Computed values

When SnGa2Te (space group I-42d) is calculated with HSE06, the hole Fermi surface complexity factor (HSE06) is 1.8, the HSE06 hole effective mass along the lightest direction is 0.36 mₑ, the largest eigenvalue of the HSE06 hole effective mass tensor is 0.36 mₑ, the smallest HSE06 direct gap between the top two valence bands near the band edge is 0.00 eV, the assured hole complexity factor calculated with the HSE06 hybrid functional is 1.8 and the assured hole density-of-states effective mass (HSE06) is 0.53 mₑ.

We ran HSE06 on ZnGaPS (space group R3m) and found that its hole Fermi surface complexity factor (HSE06) is 1.3, its HSE06 hole effective mass along the lightest direction is 0.38 mₑ, its largest eigenvalue of the HSE06 hole effective mass tensor is 1.93 mₑ, its smallest HSE06 direct gap between the top two valence bands near the band edge is 0.06 eV, its assured hole complexity factor calculated with the HSE06 hybrid functional is 1.3 and its assured hole density-of-states effective mass (HSE06) is 0.61 mₑ.